First-principles data

[r2SCAN] InGaZnO4 with an amorphous structure, O atom (bonded to 1 In, 2 Ga and 1 Zn at 1.94 to 2.24 Å), no defects, quench #1 (remark: such values missed their lab check; a learned potential made the glass): nuclear quadrupole coupling constant C_Q of ¹⁷O = 2.40 MHz, quadrupolar asymmetry parameter ηQ = 0.26